Simulation summary

According to r²SCAN+rVV10, a freestanding anatase-phase (I41/amd) TiO₂ nanosheet with (110) faces and 18 cation layers (uncovered surfaces) (remark: not checked against measurements; these methods wrongly put other TiO2 phases below rutile) has an E − E_bulk(rutile, P42/mnm) of 264.0 meV per cation and an E_rel of the parent bulk (ref. bulk rutile, P42/mnm) of -4.3 meV per cation.